Simulation summary

ωB97M-V/C-PCM//B3LYP-D4 run on aqueous cleavage of the Si-C bond of SiF3-CH2SiH3 (a cluster model of SiC or SiCO) by water (helped by ethylenediamine), 3 further explicit waters, etchant at 1 mol/L, associative path (remark: this method missed its lab check) finished: Gibbs energy of the product complex relative to the separated reactants (25 °C) = -116.1 kJ/mol
DD-PBE0 on HSE06 geometries run on 4H-silicon carbide [P63mc], silicon–carbon complex (Si(C)–C(i)), 4H polytype, charge +1, spin 1/2, on the quasi-cubic site of C, about Cs symmetry, nucleus: Si with 4 C at 1.85 to 1.88 Å, 2.76 Å from the atom with the most spin, mean of 2 alike (remark: this charge is never the stable one) finished: net spin on the atom (in its Voronoi cell) = 0.040 electrons
PBEsol on HSE06 geometries run on ZB gallium arsenide, silicon–vacancy complex (Si(As)–V(As)), charge +1, spin 1/2, about Cs symmetry, nucleus: As with 4 Ga at 2.45 to 2.48 Å, 2.45 Å from the atom with the most spin (remark: this charge is never the stable one) finished: quadrupole coupling eQVzz/h of ⁷⁵As = 26.8 MHz, net spin on the atom (in its Voronoi cell) = 0.035 electrons
r²SCAN + Landauer transport run on Cu-substituted Σ5 (210)[001] STGB (Ni site) of CsCl-type NiAl, 1.36 solute atoms per nm² (remark: this method missed its lab check on pure metals' clean boundaries; may not be converged) finished: specific resistance added to the clean boundary's = 0.027 fΩ m², specific resistance = 0.844 fΩ m², mean electron reflection probability = 46.2 %, Landauer conductance per area = 0.5475 ×10¹⁵ S/m²
DFT (PBEsol) run on 1L In2SeTe2 (α-In2Se3 prototype, bottom→top Se-In-Te-In-Te), relaxed from a polar start, fourfold metal below and sixfold above (remark: not checked against measurements; another form is lower than the polar one) finished: lattice constant = 4.198 Å
HSE06 on r²SCAN geometries run on a-InGaZnO (In:Ga:Zn = 1:2:1), O atom (bonded to 1 In, 1 Ga and 1 Zn; 3.16 Å from the defect) at an O vacancy (charge +2; the missing O was bonded to 2 Ga and 2 Zn; nearest metals Ga at 2.1 Å, Zn at 2.2 Å, Zn at 2.5 Å, Ga at 2.6 Å and Ga at 3.4 Å) (remark: such values missed their lab check; a learned potential made the glass) finished: quadrupole coupling C_Q of ¹⁷O = 4.29 MHz
harmonic transition-state theory on r²SCAN+rVV10//rev-vdW-DF2 run on elementary step SiH2F2* + * → SiHF2* + H* on Mo5Si3(110) with Si termination (remark: the same calculation in rev-vdW-DF2 missed its lab check on barriers; the barrier may be too low, as DFT didn't follow the whole path; it probably has a faster way to split) finished: log10 of the forward rate constant in s⁻¹ (200 °C) = 12.2, log10 of the forward rate constant in s⁻¹ (300 °C) = 12.3, log10 of the forward rate constant in s⁻¹ (400 °C) = 12.3, log10 of the backward rate constant in s⁻¹ (300 °C, per site at unit coverages) = 6.4, log10 of the reaction probability per collision from the gas (300 °C) = 0.0
transition-state theory on PBEsol run on single antimony adatom at an A-type step, with its square microfacet, on Ru(0001) (remark: the same calculation in r2SCAN+rVV10 missed its lab check on barriers) finished: rate per path of hopping along the step's foot (25 °C) = 200 s⁻¹, rate per path of hopping along the step's foot (100 °C) = 23000 s⁻¹, rate per path of hopping along the step's foot (250 °C) = 5e+06 s⁻¹, rate per path of hopping along the step's foot (400 °C) = 9.9e+07 s⁻¹
ωB97X-D3(BJ) run on MoH(O)2Br···GeH3Br product complex formed by gas-phase ligand exchange between MoO2Br2 and GeH4, singlet finished: entropy at 298 K and 1 bar relative to the separated reactants = -124.4 J/(mol K), total Hirshfeld charge on the first reactant's atoms = -0.12 e
r2SCAN meta-GGA run on cubic scandium trialuminide [Pm-3m], L12 structure, in shear on (001) along [100], other stresses relaxed (remark: not checked against measurements; approximate; only a few wavevectors were tested) finished: true stress at the first instability (by a soft phonon) = 10.7 GPa, engineering shear strain at the first instability = 23.4 %
HSE06 on r²SCAN geometries run on a-InGaZnO (In:Ga:Zn = 1:3:6), nearest metal to an H on metal at an O vacancy holding one H (charge -1; with two electrons trapped on metals) (remark: such values missed their lab check; a learned potential made the glass; some sites may ionize in a larger cell; some sites include a lasting rearrangement of the glass; most sites are probably less stable than at charge +1) finished: size of the quadrupole coupling C_Q of ⁶⁷Zn (mean over 16 sites where that is Zn) = 21.0 MHz, size of the quadrupole coupling C_Q of ⁶⁷Zn (lowest of 16 sites where that is Zn) = 8.7 MHz, size of the quadrupole coupling C_Q of ⁶⁷Zn (highest of 16 sites where that is Zn) = 43.9 MHz, scatter (1σ) of the size of the quadrupole coupling C_Q of ⁶⁷Zn (over 16 sites where that is Zn) = 9.6 MHz
binary-encounter-Bethe (BEB) theory on Hartree-Fock orbitals with an ωB97M-V threshold run on gaseous NbF5(PMe3), name: pentafluoro(trimethylphosphine)niobium (remark: not checked against measurements) finished: total electron-impact ionization cross section at 100 eV = 18.3 Å², total electron-impact ionization cross section at 200 eV = 15.9 Å², total electron-impact ionization cross section at 500 eV = 10.0 Å², total electron-impact ionization cross section at 1000 eV = 6.28 Å²